{"formula": "gas-phase dissociative ionization e⁻ + CoCp(CO)(N2) → Co(CO)(N2) + Cp⁺ + 2 e⁻", "xc": "B2GP-PLYP-D3(BJ)//ωB97X-D3(BJ)", "remark": "not checked against measurements; a ground state's spin is unsure; spin-contaminated", "thermochemical threshold at 0 K [eV]": 11.40}
{"formula": "gas-phase reaction ScEt3 → ScHEt2 + C2H4", "xc": "r2SCAN-D4//PBE0-D3(BJ)", "remark": "not checked against measurements; the saddle lies below the separated products", "single-step barrier height in enthalpy at 298 K [kJ/mol]": 74.8}
{"formula": "amorphous TiSi2O6", "case": "reaction Ti-O + H2O → Ti-OH + H-O of one molecule with one Ti-O bond, at one 2.18 Å bond picked for a low transition state and for a low product, with the attacked Ti bonded to 6 O, and the leaving O to 3 Ti at angles of 92° and 98° to the bond", "xc": "r2SCAN on r2SCAN+rVV10 geometries", "remark": "not checked against measurements; a learned potential made the glass; other bonds change too; the search is unsure in glasses with a metal", "initial-state energy (molecule next to the bond) referenced to the free gas and the bare glass [eV]": -0.88}
{"formula": "gaseous In(allyl)Me", "case": "name: (allyl)(methyl)indium", "xc": "ωB97X-D3(BJ)", "Hirshfeld atomic charge of In [e]": 0.37, "sum of Hirshfeld atomic charges over the allyl ligand [e]": -0.18, "net Hirshfeld charge on the Me ligand [e]": -0.18, "integrated spin density on the In atom (Hirshfeld partitioning)": 0.66, "Hirshfeld spin population on the allyl ligand": 0.19, "integrated Hirshfeld spin density on the methyl group": 0.15}
{"formula": "hexagonal GaN", "case": "Rh_i center, total magnetic moment 0 μB for q = +3 and 1 μB for q = +2", "xc": "DFT-r2SCAN", "remark": "from an extrapolated curve; such barriers missed their lab check, and real ones can be far lower", "classical barrier to electron trapping by the defect in charge state +3, from configuration-coordinate curves [eV]": 0.60}
{"formula": "N on O's site in amorphous In2O3", "case": "at an O site originally bonded to In at 2.09 Å, In at 2.10 Å, In at 2.17 Å", "xc": "DD-PBE0", "remark": "a learned potential made the glass; not checked against measurements, and a related check on crystals missed; one site in one model", "charge-state transition level (+/−) under the CBM [eV]": 0.62, "charge-state transition level (+/−) referenced to the VBM [eV]": 1.91}
{"formula": "RuAl(110) + 1.0 S/nm² (adsorbed on the bare surface)", "case": "removal of one surface atom as Ru(g), 1.00 nm² slab cell", "xc": "rev-vdW-DF2//r2SCAN+rVV10", "remark": "not checked against measurements; an upper bound; r2SCAN+rVV10's magnetism here may be an artefact", "lowest removal energy found among the sites, with any ligands supplied by the surface [eV]": 8.06}
{"formula": "the reaction BHOC(CH3)(CHC(CH3)(O))* → BOC(CH3)(CHC(CH3)(O))* + H* on Ir(211)", "xc": "RPBE//rev-vdW-DF2", "remark": "not checked against measurements", "reaction energy for separately adsorbed reactants and products [eV]": -1.03}
{"formula": "Co", "sg": "P63/mmc", "case": "free-standing 0.43 nm diameter [10-10] nanowire, periodic cell of 6 atoms, current parallel to the wire, at 300 K", "xc": "DFT-PBEsol", "remark": "not checked against measurements; a lower magnetic state may have been missed", "ballistic conductance [G₀]": 2.85, "Sharvin conductance per unit area [×10¹⁵ S/m²]": 1.51, "bulk-normalized ballistic conductance per area": 1.39, "conductivity relative to bulk at the same constant relaxation time": 1.72, "majority-spin fraction of the ballistic conductance [%]": 53}
{"formula": "gaseous Ti(NH2)3(NMe2)", "case": "name: triamido(dimethylamido)titanium", "xc": "ωB97M-V//ωB97X-D3(BJ)", "N 2p character of the orbital vacated on vertical ionization [%]": 67, "H 1s character of the orbital vacated on vertical ionization [%]": 17, "Ti 3d character of the orbital vacated on vertical ionization [%]": 11, "root-mean-square (RMS) radius of the orbital from which the electron is removed in vertical ionization [Å]": 1.5}
{"formula": "Al", "sg": "Fm-3m", "case": "Ni on Al's site at the coherent twin boundary on (111)", "xc": "r2SCAN (VASP)", "remark": "this method missed its lab check", "Δγ per 1% of sites (dilute random solution estimate) [mJ/m²]": 3.5}
{"formula": "wz-Al0.83Sc0.17N with a cation-site In concentration of 12.5%", "case": "zero pressure, single Al34Sc8In6N48 SQS realization, uniform (no nucleation or domain walls) switching through the layered hexagonal structure", "xc": "DFT-r2SCAN", "remark": "the same calculation in r2SCAN+rVV10 missed its lab check; real films switch at far lower fields", "intrinsic coercive field from the maximum slope of the switching path, forward [MV/cm]": 24.5, "intrinsic switching field from the maximum slope of the energy path, backward [MV/cm]": 25.3}
{"formula": "Ge", "sg": "Fd-3m", "case": "in biaxial tension in (111), equal strains in the plane, free along its normal", "xc": "DFT-r2SCAN", "smallest elastic wave modulus when biaxially strained by 16% [GPa]": 14.8}
{"formula": "monoclinic (P21/c) ZrO2 with Si on 12.5% of the cation sites, with the dopants clustered on neighbouring sites", "case": "stress-free, Zr28Si4O64 cell", "xc": "DFT (LDA)", "remark": "not checked against measurements; the monoclinic phase is strongly distorted", "smallest pseudocubic lattice constant [Å]": 5.048, "intermediate pseudocubic lattice constant [Å]": 5.061, "maximum pseudocubic lattice parameter [Å]": 5.312}
{"formula": "Zr2Si", "sg": "I4/mcm", "case": "C_i center", "xc": "LAK + defect scattering theory", "remark": "not checked against measurements", "isotropic average of the dilute-limit defect resistivity per at.% [μΩ cm per at.%]": 46.6}
{"formula": "monoclinic HfO2", "sg": "P21/c", "case": "Si on Hf's site next to a vacancy of Hf, charge -3, spin 1/2, about C1 symmetry, nucleus: Hf with 7 O at 2.03 to 2.23 Å, 2.11 Å from the atom with the most spin", "xc": "DD-PBE0 on HSE06 geometries", "remark": "the isotropic part lacks core polarization", "A_iso(¹⁷⁷Hf) [MHz]": -25.1, "dipolar ¹⁷⁷Hf hyperfine coupling constant T (A∥ = a_iso + 2T) [MHz]": -0.58}
{"formula": "neutral O atom interacting with a neutral Au atom in vacuum", "case": "most stable electronic state found, E = 0 for the dissociated atoms", "xc": "scalar-relativistic MP2", "remark": "not checked against measurements", "two-body interaction energy at 0.2 Å separation [eV]": 9863.3, "two-body interaction energy at 0.25 Å separation [eV]": 6105.9, "two-body interaction energy at 0.3 Å separation [eV]": 3951.4, "two-body interaction energy at 0.35 Å separation [eV]": 2644.1, "two-body interaction energy at 0.4 Å separation [eV]": 1839.2, "two-body interaction energy at 0.45 Å separation [eV]": 1319.5}
{"formula": "P4mm KNbO3(001) slab between two SrO-terminated SrNbO3(001) electrodes held at the same potential", "case": "17 cation planes thick, ending in NbO2, cubic perovskite SrNbO3 strained to fit the film, abrupt single-domain model, at the interface that the polarization points toward", "xc": "r2SCAN+rVV10", "remark": "not checked against measurements", "areal number density of film Nb to electrode Sr contacts [per nm²]": 25.4, "closest Nb(film)···Sr(electrode) contact [Å]": 3.45, "average Nb(film)–Sr(electrode) contact distance [Å]": 3.45, "areal number density of film K to electrode Sr contacts [per nm²]": 6.3, "closest K(film)···Sr(electrode) contact [Å]": 4.05, "average K(film)–Sr(electrode) contact distance [Å]": 4.05}
{"formula": "AlTa3C2", "sg": "P63/mmc", "xc": "r2SCAN + Boltzmann transport", "remark": "this method missed its lab check", "phonon-limited electron mean free path at 295 K along the a axis, calculated as ρλ divided by the phonon-limited resistivity [nm]": 30.2, "phonon-limited electron mean free path at 295 K along the c axis, calculated as ρλ divided by the phonon-limited resistivity [nm]": 27.3, "current-weighted electron MFP along a at 295 K [nm]": 31.8, "current-weighted electron mean free path along the c axis at 295 K [nm]": 29.0}
{"formula": "SiHMe3 adsorbed on Ru(0001), with a full layer of H in fcc hollows", "case": "molecular adsorption, coverage 0.99 nm⁻²", "xc": "r2SCAN+rVV10", "substrate deformation energy E_def,sub [eV]": 0.00, "deformation energy of the adsorbate [eV]": 0.00, "ΔE_int of the deformed adsorbate and slab [eV]": -0.38, "change in nonlocal dispersion energy on adsorption [eV]": -0.31}
{"formula": "InGaZnO4 (amorphous, quench rate = 270 K/ps)", "case": "Zn atom (bonded to 4 O; 3.80 Å from the defect) at interstitial H (charge +1; as a hydroxyl; nearest metals Ga at 2.4 Å, In at 2.6 Å, In at 2.8 Å, Zn at 2.9 Å and Ga at 3.1 Å)", "xc": "LAK on r2SCAN geometries", "remark": "such values missed their lab check; a learned potential made the glass", "⁶⁷Zn quadrupolar coupling constant C_Q [MHz]": 25.6}
{"formula": "6-layer stack of H-MoTe2 in AbA BcB AbA BcB AbA BcB stacking", "case": "registry given bottom first, anions in caps", "xc": "HSE06 on r2SCAN+rVV10 geometries", "remark": "not checked against measurements", "calculated band-gap energy [eV]": 1.32}
{"formula": "the reaction SiH2Br* → SiHBr* + H* on Si-terminated Mo3Si(110)", "xc": "r2SCAN+rVV10//rev-vdW-DF2", "remark": "not checked against measurements", "reaction energy for separately adsorbed reactants and products [eV]": 0.04}
{"formula": "wz-Al0.83Sc0.17N with a cation-site La concentration of 12.5%", "case": "zero pressure, single Al34Sc8La6N48 SQS realization, uniform (no nucleation or domain walls) switching through the layered hexagonal structure", "xc": "DFT-r2SCAN", "remark": "the same calculation in r2SCAN+rVV10 missed its lab check; real films switch at far lower fields", "intrinsic coercive field from the maximum slope of the switching path, forward [MV/cm]": 26.2, "intrinsic switching field from the maximum slope of the energy path, backward [MV/cm]": 32.1}
{"formula": "the gas-phase reaction Hf(CH3)2Cp2 + cyclo[CH2SiH2CH2SiH2] → Hf(CH2SiH2CH2SiH2CH3)(CH3)Cp2", "case": "second reactant: a molecular model of a carbosilane ring of two Si; surface modeled: a low-k organosilicate", "xc": "transition-state theory with Eckart tunneling on ωB97M-V//ωB97X-D3(BJ)", "remark": "not checked against measurements; another of the model's groups binds in the highest saddle, which may lie too low", "common logarithm of the high-pressure limiting rate coefficient in cm³ molecule⁻¹ s⁻¹ at 100 °C": -39.3, "common logarithm of the high-pressure limiting rate coefficient in cm³ molecule⁻¹ s⁻¹ at 200 °C": -34.7, "common logarithm of the high-pressure limiting rate coefficient in cm³ molecule⁻¹ s⁻¹ at 300 °C": -31.7, "common logarithm of the high-pressure limiting rate coefficient in cm³ molecule⁻¹ s⁻¹ at 400 °C": -29.5}
{"formula": "gas-phase dissociation IrCp(C2H4)2⁺ → IrCp(C2H4)⁺ + C2H4", "xc": "ωB97M-V//ωB97X-D3(BJ)", "remark": "not checked against measurements", "D(0 K) [eV]": 1.94}
{"formula": "gaseous ZnMe(NCMe)", "case": "name: (acetonitrile)(methyl)zinc", "xc": "ωB97M-V//ωB97X-D3(BJ)", "remark": "not checked against measurements", "adiabatic IP [eV]": 4.76}
{"formula": "COOH* → CO* + OH* on Si-terminated Mo5Si3(110)", "xc": "harmonic transition-state theory on r2SCAN+rVV10//rev-vdW-DF2", "remark": "the same calculation in rev-vdW-DF2 missed its lab check on barriers", "base-10 logarithm of the forward reaction rate constant in s⁻¹ at 200 °C": 8.6, "base-10 logarithm of the forward reaction rate constant in s⁻¹ at 300 °C": 9.5, "base-10 logarithm of the forward reaction rate constant in s⁻¹ at 400 °C": 10.1, "log10 of the site-normalized backward rate constant in s⁻¹ at unit coverages, 300 °C": -1.0}
{"formula": "bulk GaN (P63mc) in which silicon occupies 2.78% of the nitrogen positions (impurity density 1.2×10²¹ cm⁻³)", "case": "periodically doped with neutral impurities, r2SCAN cell parameters from before doping, excluding SOC", "xc": "TASK on r2SCAN geometries", "remark": "not checked against measurements; the valence band edge is ill-defined", "doping-induced energy shift of the lowest VBM sublevel, majority spin [eV]": -0.141, "spectral weight, lowest split VBM level (majority spin) [%]": 73, "doping-induced energy shift of the second-lowest VBM sublevel, majority spin [eV]": 1.010, "majority-spin spectral weight of the second-lowest VBM sublevel [%]": 20}
{"formula": "H-loss step CH2CCHC(CH2)O* → CH2C(O)CHCCH* + H* on the ScSi(010) slab (Sc/Si-terminated, bulk cell edges c < a < b)", "xc": "r2SCAN+rVV10//rev-vdW-DF2", "remark": "not checked against measurements", "reaction energy for separately adsorbed reactants and products [eV]": 0.04}
{"formula": "aqueous [Mo(H2PO4)(H2O)5]²⁺", "case": "octahedral, quartet, ligand bound by 1 phosphoryl O, protonated at phosphoryl O ×2; ligand, in any protonation state: phosphate", "xc": "B3LYP-D4/C-PCM with no outer waters", "bond length from Mo to the ligand's phosphoryl O [Å]": 2.070, "shortest Mo–O(aqua) bond length [Å]": 2.141, "max. molybdenum–water bond length r(Mo–Ow) [Å]": 2.158}
{"formula": "Zn and Sn co-doped wurtzite GaN (16.7% and 16.7% of cation sites, respectively)", "case": "fully relaxed, single Ga32Zn8Sn8N48 SQS, single domain", "xc": "DFT-HSE06", "remark": "not checked against measurements", "stiffness tensor element c11 [GPa]": 319, "stiffness tensor element c12 [GPa]": 124, "stiffness tensor element c13 [GPa]": 94, "stiffness tensor element c33 [GPa]": 340, "stiffness tensor element c44 [GPa]": 85}